* CaMg2Y3Te3Se3 [Cm]: DFT-LDA (remark: doubtful: it includes the strain energy of another functional's geometry) ΔE_mix vs. R3m CaYTeSe and R3m MgYTeSe 11.08 meV atom⁻¹